DFT results

BPSG dielectric containing three boron and two phosphorus atoms per 14 silicon atoms (represented by Si$_{28}$B$_{6}$P$_{4}$O$_{75}$), reaction P=O + NH3 → P(NH2)-OH of one molecule with one P=O bond, for one 1.45 Å bond taken as typical, with the attacked P fourfold coordinated by O at 1.45, 1.56, 1.57 and 1.58 Å and the doubly bonded O 1-fold coordinated by P | r2SCAN+rVV10 (remark: the glass is a bond-switching model) | computed zone-centre energy gap of the cell prior to the molecule's arrival: 5.61 eV | computed supercell band gap at Γ with the unreacted molecule nearby: 4.67 eV | computed Γ-point band gap of the cell at the transition state: 5.00 eV | computed Γ-point band gap of the product supercell: 4.85 eV